Within r²SCAN, AlB2-type CrB2 [P6/mmm] is found to have a net moment of 0.0 μB per atom.

Within r²SCAN, the (210) surface of B2 GaRu [Pm-3m] is found to have a surface energy of 2.2 J/m².

Within G0W0 with the Wannier-Mott model (from r²SCAN), CsKTe3 [Cmc21] (remark: with the binding by the Wannier-Mott model) is found to have a computed optical gap by G0W0 and the Bethe-Salpeter equation of 1.21 eV.

CsLiSO3·2H2O [Cm] was studied in r²SCAN, where its shear modulus equals 10 GPa and its Young's modulus equals 27 GPa.

Within r²SCAN+U, K2FeO4 (potassium iron oxide) [Pnma] is found to have a shear modulus of 15 GPa and a Young's modulus of 40 GPa.

ZrRhAs (zirconium rhodium arsenide) [F-43m] was studied in r²SCAN, where its relative energy of the ZrBeSi-type form equals 221 meV per atom.

K4SrC3N6 [Im-3m] was studied in r²SCAN+rVV10, where its shear modulus equals 27 GPa and its Young's modulus equals 70 GPa.

Within r²SCAN, the (310) surface of TmMn4Si2 (thulium manganese silicide) [P42/mnm] is found to have a surface energy of 1.8 J/m².